LiSrLa3ZnSb2O12 [P1]; DFT-r2SCAN; density 6.54 g/cm³; energy above competing phases 0 meV/atom; cohesive energy 5.50 eV/atom
Ni4Zn2AlGe [Pmmm]; DFT-r2SCAN; shear modulus 52 GPa; Young's modulus 142 GPa
DyBO3 [R-3c]; DFT-r2SCAN; density 6.20 g/cm³; energy above competing phases 44 meV/atom; vs experiment: DyBO3 (χ-DyBO3 (triclinic), P-1): density = 7.113 g/cm³ (polymorph made under high pressure)
Al3F11 (001) [P21/c]; DFT-r2SCAN; surface energy 0.87 J/m2
AgS (100) [Cmcm], slab: large; DFT-r2SCAN; adsorption energy of O by r2SCAN 1.44 eV; adsorption energy of OH by r2SCAN 0.88 eV; adsorption energy of O less that of OH by r2SCAN 0.56 eV
ScTaGe [P-62m]; DFT-r2SCAN; mean energy of a set of vacancies 2.26 eV
Na2(BH4)Cl [P4/nbm]; r²SCAN+rVV10; net moment 0.00 μB/atom
CaTe3 [P4/mmm]; r²SCAN+rVV10; net moment 0.00 μB/atom
Sr6Ga2O8(NH2)F (121) [C2]; DFT-r2SCAN; surface energy 0.83 J/m2
Sc13S16 [R-3m]; DFT-r2SCAN; mean surface energy of the equilibrium shape 0.70 J/m²; share of the equilibrium shape on its main form of face 43 %; flatness of the equilibrium shape 1.59; elongation of the equilibrium shape 1; sphericity of the equilibrium shape 0.85; formation energy of a 5 nm particle -2.008 eV per atom
TiVN2 [R-3m]; DFT-PBEsol; shear modulus 198 GPa; Young's modulus 493 GPa
orthorhombic SiS2 [Ibam], (100) surface; r²SCAN+rVV10; surface energy 0.11 J/m2